Calculated properties

Crystal & Symmetry & System & Functional & Average DOS within approximately ±0.2 eV of the Fermi level [states/eV per atom] \\
\hline
Pb$_2$SiGe$_2$ & Cm & at the lattice parameters of Sn$_2$SiGe$_2$ & BEEF-vdW & 0.152 \\